Computed values

formula & case & theory & remark & pristine-wall migration barrier for the same area of wall [eV] \\
\hline
wurtzite ZnO with In replacing Zn at the 180° domain wall on (21$\bar{3}$0) & kinked IDB*, kink spacing 2½ cells, migrating by kink motion, charge state +1, one defect per 89 Å² of wall & r²SCAN on r²SCAN+rVV10 geometries & not checked against measurements & 0.486 \\
Al substituting for Zr paired with an O vacancy at the 180° domain wall on (010) in polar orthorhombic (Pca2₁) ZrO$_2$ & same tetragonal distortion in both domains, no polar-layer offset, q = +1, complex at nonpolar parent coordinates (0, 0, 0) and (0.25, -0.25, -0.25), 3-coordinate O site, 54 Å² of DW per complex, DW motion without O leaving its cation tetrahedron & PBEsol on r²SCAN+rVV10 geometries & not checked against measurements & 0.098 \\
Mg_Ti at the 180° (100) domain wall in tetragonal BaTiO$_3$ & epitaxially strained to SrTiO$_3$ (a and b fixed), charge state q = -2, defect at fractional coordinates (0.5, 0.5, 0.5) of the non-polar parent cell, one defect per 65 Å² of wall, planar wall motion & LDA on r²SCAN+rVV10 geometries & not checked against measurements; may not be converged with the cell's length & 0.378 \\